[DFT-HSE06] wurtzite GaN, B–Fe complex (B_{Ga}–Fe_{Ga}), charge -1, spin 2, about C1 symmetry: total spin population on the B atoms = 0.00 electrons, total spin population on the Fe atoms = 3.65 electrons, total spin population on the Ga atoms = 0.07 electrons, total spin population on the N atoms = 0.28 electrons
[HSE06 on r2SCAN+rVV10 geometries] Ca-doped polar orthorhombic ZrO₂ (Pca2₁) with Ca on 6.25% of cation sites and charge-compensating vacancies on 3.12% of O sites, (001) film at +2% biaxial strain, one quasi-random Zr30Ca2O62 cell, uniform polarization reversal with the polar and spacer layers swapping roles (remark: not checked against measurements; the polar phase is strongly distorted): activation barrier for ferroelectric switching = 17.6 meV per formula unit
[DFT (LDA)] MoSSe (S-Mo-Se upward) sliding atop MoSSe (Se-Mo-S upward) from AbA BcB to AbA CaC stacking, at +4% biaxial strain, sites lettered from the bottom, anions in capitals (remark: not checked against measurements; rough, as the gap is nearly or fully closed): shear-type domain boundary energy (Frenkel-Kontorova) = 0.990 eV/nm, Frenkel-Kontorova tensile soliton energy = 1.602 eV/nm, width of a tensile stacking boundary according to the Frenkel-Kontorova model = 4.80 nm
[RPBE on r2SCAN geometries] Li_Zr in a-Ni₅₀Zr₅₀, mean over sites (remark: the same calculation in r2SCAN missed its lab check; a learned potential made the glass; only 1 site gave a value; sites were chosen for an easy hop of the host's atom): vacancy-assisted diffusion activation energy measured from the Zr self-diffusion value (difference of migration barriers, less the binding to the vacancy) = 0.07 eV